{"compound": "RhKF6", "space_group": "R-3m", "system": "(11-20) face, thickness t = 11.3 Å", "method": "HSE", "calculated VBM–CBM gap [eV]": 1.60}
{"compound": "Co2PdGe2", "space_group": "P4/mbm", "system": "(101) face, thickness t = 8.8 Å", "method": "HISS", "calculated VBM–CBM gap [eV]": 0.00}
{"compound": "Ni2Y3Si2", "space_group": "Immm", "system": "(100) face, thickness t = 10.0 Å", "method": "HSE", "calculated VBM–CBM gap [eV]": 0.00}
{"compound": "InLaSr", "space_group": "P63/mmc", "method": "DFT-LDA", "calculated VBM–CBM gap [eV]": 0.00}
{"compound": "BiPb2ScO6", "space_group": "P21/c", "method": "HISS+SOC", "calculated VBM–CBM gap [eV]": 3.28}
{"compound": "AuIrTi4", "space_group": "P4/mmm", "system": "(110) face, thickness t = 6.4 Å", "method": "HSEsol", "calculated VBM–CBM gap [eV]": 0.00}
{"compound": "ordered In0.4Al0.6N", "space_group": "C2", "system": "(100) face, thickness t = 14.6 Å", "method": "r²SCAN", "calculated VBM–CBM gap [eV]": 0.78}
{"compound": "ordered AgCl0.5Br0.5", "space_group": "I-42d", "system": "(110) face, thickness t = 4.2 Å", "method": "r²SCAN", "calculated VBM–CBM gap [eV]": 2.62}
{"compound": "GeSi6C", "space_group": "R3m", "system": "(11-20) face, thickness t = 9.2 Å", "method": "BLYP", "calculated VBM–CBM gap [eV]": 0.00}
{"compound": "CaZn3Ta4N4O8", "space_group": "P-42m", "method": "DFT-LDA", "calculated VBM–CBM gap [eV]": 0.15}
{"compound": "Mo2V", "space_group": "Cmcm", "system": "(110) face, thickness t = 12.0 Å", "method": "GGA-PBEsol", "calculated VBM–CBM gap [eV]": 0.00}
{"compound": "La5IrGa2", "space_group": "Pbam", "system": "(010) surface, 6.0 Å film", "method": "HSE12s", "calculated VBM–CBM gap [eV]": 0.00}